crystal  symmetry  system  theory  remark  result
dinickel silicide (Ni2Si)  Pnma  0.2 at.% excess Ni  PBEsol + transition-state theory with r²SCAN vibrations  the same calculation in r2SCAN missed its lab check on diffusion in compounds; a lower path may exist  Arrhenius activation energy at 300 °C of the net-transport (not tracer) diffusivity of Ni (along a) 2.60 eV; log10 of the net-transport (not tracer) diffusivity of Ni in cm²/s at 100 °C (along a) -36.3; log10 of the net-transport (not tracer) diffusivity of Ni in cm²/s at 300 °C (along a) -24.1; log10 of the net-transport (not tracer) diffusivity of Ni in cm²/s at 400 °C (along a) -20.7
Al3Ni  Pnma  0.2 at.% excess Ni  r²SCAN + transition-state theory with r²SCAN vibrations  this method missed its lab check on diffusion in compounds; leaves out a mechanism that could be faster; a lower path may exist  Arrhenius activation energy at 300 °C of the net-transport (not tracer) diffusivity of Ni (along b) 1.16 eV; log10 of the net-transport (not tracer) diffusivity of Ni in cm²/s at 100 °C (along b) -19.4; log10 of the net-transport (not tracer) diffusivity of Ni in cm²/s at 300 °C (along b) -13.9; log10 of the net-transport (not tracer) diffusivity of Ni in cm²/s at 400 °C (along b) -12.4; prefactor of the net-transport (not tracer) diffusivity of Ni (along b) 0.0002 cm²/s; activation volume of the net-transport (not tracer) diffusivity of Ni (along b) 0.14 atomic volumes
nickel monosilicide (NiSi)  Pnma  0.2 at.% excess Ni  RPBE + transition-state theory with r²SCAN vibrations  the same calculation in r2SCAN missed its lab check on diffusion in compounds; a lower path may exist  Arrhenius activation energy at 300 °C of the net-transport (not tracer) diffusivity of Ni (along c) 2.25 eV; log10 of the net-transport (not tracer) diffusivity of Ni in cm²/s at 100 °C (along c) -30.9; log10 of the net-transport (not tracer) diffusivity of Ni in cm²/s at 300 °C (along c) -20.3; log10 of the net-transport (not tracer) diffusivity of Ni in cm²/s at 400 °C (along c) -17.3
NiSi2  Fm-3m  0.2 at.% excess Ni  RPBE + transition-state theory with r²SCAN vibrations  the same calculation in r2SCAN missed its lab check on diffusion in compounds; which defect holds an off-stoichiometry is unsure; leaves out a mechanism that could be faster  Arrhenius activation energy at 300 °C of the net-transport (not tracer) diffusivity of Ni 1.74 eV; log10 of the net-transport (not tracer) diffusivity of Ni in cm²/s at 100 °C -29.1; log10 of the net-transport (not tracer) diffusivity of Ni in cm²/s at 300 °C -20.9; log10 of the net-transport (not tracer) diffusivity of Ni in cm²/s at 400 °C -18.6
trinickel silicide (Ni3Si)  Pm-3m  stoichiometric crystal  r²SCAN + transition-state theory with r²SCAN vibrations  this method missed its lab check on diffusion in compounds; uses lower magnetic states in which it wasn't relaxed  Arrhenius activation energy at 300 °C of the net-transport (not tracer) diffusivity of Ni 2.58 eV; log10 of the net-transport (not tracer) diffusivity of Ni in cm²/s at 100 °C -35.4; log10 of the net-transport (not tracer) diffusivity of Ni in cm²/s at 300 °C -23.2; log10 of the net-transport (not tracer) diffusivity of Ni in cm²/s at 400 °C -19.9; prefactor of the net-transport (not tracer) diffusivity of Ni 0.3 cm²/s; activation volume of the net-transport (not tracer) diffusivity of Ni 0.90 atomic volumes
NiAl  Pm-3m  0.2 at.% excess Ni  r²SCAN + transition-state theory with r²SCAN vibrations  this method missed its lab check on diffusion in compounds; a lower path may exist  Arrhenius activation energy at 300 °C of the net-transport (not tracer) diffusivity of Ni 3.05 eV; log10 of the net-transport (not tracer) diffusivity of Ni in cm²/s at 100 °C -44.9; log10 of the net-transport (not tracer) diffusivity of Ni in cm²/s at 300 °C -30.7; log10 of the net-transport (not tracer) diffusivity of Ni in cm²/s at 400 °C -26.7; prefactor of the net-transport (not tracer) diffusivity of Ni 0.0001 cm²/s; activation volume of the net-transport (not tracer) diffusivity of Ni 1.13 atomic volumes
Ni2Al3  P-3m1  0.2 at.% excess Al  PBEsol + transition-state theory with r²SCAN vibrations  the same calculation in r2SCAN missed its lab check on diffusion in compounds; leaves out a mechanism that could be faster; a lower path may exist  Arrhenius activation energy at 300 °C of the net-transport (not tracer) diffusivity of Ni (in the basal plane) 2.37 eV; log10 of the net-transport (not tracer) diffusivity of Ni in cm²/s at 100 °C (in the basal plane) -36.7; log10 of the net-transport (not tracer) diffusivity of Ni in cm²/s at 300 °C (in the basal plane) -25.5; log10 of the net-transport (not tracer) diffusivity of Ni in cm²/s at 400 °C (in the basal plane) -22.4
Ni5Al3  Cmmm  0.2 at.% excess Al, with the a axis shorter than b  RPBE + transition-state theory with r²SCAN vibrations  the same calculation in r2SCAN missed its lab check on diffusion in compounds; a lower path may exist  Arrhenius activation energy at 300 °C of the net-transport (not tracer) diffusivity of Ni (along a) 1.98 eV; log10 of the net-transport (not tracer) diffusivity of Ni in cm²/s at 100 °C (along a) -29.2; log10 of the net-transport (not tracer) diffusivity of Ni in cm²/s at 300 °C (along a) -19.9; log10 of the net-transport (not tracer) diffusivity of Ni in cm²/s at 400 °C (along a) -17.3